When an O_N center (next to 2 Ge and 1 Si) in ordered Ge2.5Si0.5N4 (I-4, tetragonal) (6.25% O) is calculated with DFT (PBEsol), the net μ_spin per cell is 0.926 μB and the maximum atom-resolved spin moment is 0.195 μB. We ran SCC-DFTB (tight binding) on a neutral Si vacancy in Si (Ia-3) (32-atom cell, from the pure elements) and found that its ΔEf is 2.32 eV. In experiments on Si (Fd-3m), the vacancy formation energy is 4 eV (high-purity bulk, sealed in hydrogen atmosphere). When ordered ZnSe0.5Te0.5 (P3m1, trigonal) is calculated with Stillinger-Weber (force field), the average volume per atom is 25.6 Å3/atom. We ran r²SCAN+rVV10 on a sheet of CrSiTe3 (R-3) (1 layer) and found that its energy of cleavage is 0.28 J m-2. When L10 NiCu (P4/mmm) is calculated with DFT (PBEsol), the average volume per atom is 10.8 Å3/atom. When LiZnNbO4 (P4122) is calculated with DFT (PBEsol), the lattice constant a is 6.064 Å and the lattice constant c is 8.347 Å. Measurements on LiZnNbO4 (P4122) find a = 6.098 Å (tetragonally distorted spinel). When a neutral Ge_Te center (site 1 of 5) in Sn4Ge2SeTe5 (P3m1, trigonal) (36-atom cell, from the pure elements) is calculated with DFT (PBE), the ΔEf is 1.53 eV. We ran DFT-LDA on a sheet of HfZr3Se8 (P-3m1) (1 layer) and found that its VBM depth below vacuum is 5.74 eV. When Cs5KTe2H2 (I4/mmm, tetragonal) is calculated with PET-OMat-S (machine-learned potential), the G_Hill is 8.83 GPa, the VRH Young's modulus is 21.23 GPa, the frequency of the highest optical mode at Γ in the computed cell is 716.3 1/cm, the Poisson's ratio (Hill) is 0.202, the longitudinal wave velocity of the polycrystalline aggregate is 2.459 km/s and the vt (polycrystal) is 1.503 km/s. We ran rev-vdW-DF2 on a neutral Ge vacancy in Sc2Ge2Te5 (P-3m1) (36-atom cell) and found that its average outward displacement of the defect's nearest neighbors is -0.014 Å and its maximum host-atom displacement is 0.294 Å. We ran rVV10 on AlBN2 (Amm2) and found that its frequency of the highest optical mode at Γ in the computed cell is 1290 1/cm. We ran PBE+D3(BJ) on a Sb_S center (next to 3 W) in WVS4 (P-6m2, hexagonal) (1 in 16) and found that its lattice constant a is 3.155 Å, its lattice constant c is 11.85 Å, its average nearest-neighbor distance at the 3-coordinate dopant site is 2.803 Å and its per-atom volume change ΔV/V0 is 0.585 %. When the (010) surface of M'-YTaO4 (P2/c) (16.6 Å film) is calculated with DFT (PBE), the VBM depth below vacuum is 7.55 eV. When the (100) surface of CuBiOTe (P4/nmm) (6.0 Å film) is calculated with MACE-MPA-0 (machine-learned potential), the γ_surf is 0.31 J m-2. We ran DFT (PBEsol) on icosahedral boron arsenide (B6As) and found that its lattice constant a is 6.133 Å and its lattice constant c is 11.85 Å. As measured, it has a = 6.16, c = 11.93 Å (rhombohedral). We ran DFT (PBEsol) on Li4ZrTiO6 (C2) and found that its lattice constant a is 5.224 Å, its cell parameter along the b axis is 8.805 Å, its lattice constant c is 5.186 Å and its β (conventional cell) is 111.6 °.